formula  symmetry  method  result
HfTiNi2Si2  R3m  r2SCAN  volume 15.0 Å^3/atom
Ca3GeSe4  P4/mmm  PBEsol  electron band mass 0.15 m_e